Simulation summary

## Ti4AlC2As [P-6m2]
optB88-vdW results
mean density of states in a window of roughly ±0.4 eV centred on E$_F$: 0.518 states/eV per atom

## Ca3ZnCu2O6 [P2/m]
r2SCAN results
mean density of states in a window of roughly ±0.4 eV centred on E$_F$: 0.139 states/eV per atom